DFT results

Within DFT-r2SCAN, α-YC2 (+2% equibiaxial strain in (001), other strain components zero) is found to have a density of states within about 0.2 eV of the Fermi level of 0.252 states/eV per atom, a mean Fermi velocity of 9.440 10⁵ m/s, an energy relative to the unstrained cell of 8.740 meV/atom and a mean in-plane stress, positive in tension of 4.768 GPa. Within PET-MAD-S 1.6 (machine-learned potential), Ag4Al3 in Immm (+2% biaxial strain in the (001) plane, other dimensions held) is found to have a lowest optical phonon at the zone centre (negative if imaginary) of 33.75 cm⁻¹. Within MACE-MPA-0 (machine-learned potential), Pb3SnSe4 in P4/mmm, no. 123 is found to have a volume of 30 Å³/atom. Rb2NaInF6 in I4/m, no. 87 (biaxial ε∥ = +2.4%, (110) plane) was studied in HSE06+BSE, where its binding energy of the lowest direct exciton equals 2.178 eV, its energy of the lowest bright exciton equals 5.884 eV and its refractive index at 589 nm with excitons equals 1.514. Within DFT-HSE06, MgCu2SnSe3Te in Cm, no. 8 is found to have a mean electron mass of 0.13 m_e. Within SevenNet-0+D3(BJ) (machine-learned potential), SbAs3O4F4 in P1, no. 1 (remark: without LO-TO splitting) is found to have a top optical phonon of 717 cm-1. Within DFT-r2SCAN, ZnSc2Zr in P4/mmm, no. 123 is found to have a density of 4.824 g/cm³, a mean distance to the nearest neighbour of 2.981 Å, a lattice constant a of 3.237 Å, a lattice constant c of 8.096 Å and a mean distance from the Zn site to its 12 nearest neighbours of 3.013 Å. CsRb2I3 in P-3m1 was studied in DFT-HSE06, where its calculated band gap equals 4.8 eV. Within PET-OMat-S (machine-learned potential), Ca2YS3 in P-3m1, no. 164 (uniaxial strain ε = -1.5% along [0001]) is found to have a volume of 22 Å³/atom. Within DD-r²SCANH, Sr2MnSnO6 in I4/m, no. 87 (biaxial ε∥ = -2.4%, (001) plane) is found to have a largest spin moment on one atom of 2.853 μB. Within DFT-HSE06, La2YScO6 in P1 is found to have a calculated band gap of 5.7 eV. Ba3CaTe4 in Cmmm (+2% biaxial strain in the (001) plane, other dimensions held) was studied in DFT-PBEsol, where its lowest optical phonon at the zone centre (negative if imaginary) equals 42.37 cm⁻¹, its mean electronic relative permittivity equals 6.298 and its long-wavelength refractive index (mean over directions) equals 2.510. Within MACE-MPA-0 (machine-learned potential), RhCu2Mg3 in P4/mmm, no. 123 is found to have an elastic constant C44 of 56.44 GPa, a Poisson's ratio (Hill average) of 0.279, a longitudinal speed of sound in a polycrystal of 4.864 km/s, a transverse speed of sound in a polycrystal of 2.694 km/s and an elastic Debye temperature of 358.5 K. Within DFT-PBEsol, Ga6N2P2SbAs in P1 (on the lattice of Al6N2P2SbAs) is found to have a lowest optical phonon at the zone centre (negative if imaginary) of 65.00 cm⁻¹. KLi2SbS4 in I-42m was studied in DFT (LDA), where its mean electronic relative permittivity equals 4.571, its long-wavelength refractive index (mean over directions) equals 2.138 and its birefringence (extraordinary less ordinary index) equals -0.005. BaMgIn2Ge in Imm2 was studied in DFT-HSE06 (remark: without LO-TO splitting), where its top optical phonon equals 218 cm-1. Within r²SCAN+D3(BJ)-ATM, Li2SrBr4 in C2/m, no. 12 is found to have a mean electron mass of 0.37 m_e. Within DFT-r2SCAN, La3AgN3 in P4/mmm, no. 123 is found to have a phonon-limited resistivity at 300 K of 37 μΩ cm. Within HSE06+D3(BJ), PtSSe in C2/m, no. 12 (biaxial ε∥ = -1.2%, (100) plane) is found to have a calculated band gap of 0.8 eV. Within DFT-PBEsol, Cu2ZnCdV2O8 in C2/m (remark: doubtful) is found to have a mean electron mass of 7.21 m_e. Within DFT-PBEsol, K2TeBr3Cl3 in Cm, no. 8 is found to have a hole mass (harmonic mean over directions) of 1.465 m_e. Zn2Al2O5 in Ima2, no. 46 was studied in DFT-PBEsol, where its calculated band gap equals 2.2 eV. ordered Cs0.5K0.5MgSb0.25As0.75 in I4mm, no. 107 (biaxial ε∥ = +0.75%, (001) plane) was studied in DFT-HSE06, where its volume equals 31 Å³/atom. RbNaZnS2 in C2/c, no. 15 (sheared by +5.4% between the [010] and [100] axes) was studied in RS-DDH+SOC, where its calculated smallest direct gap equals 4.170 eV.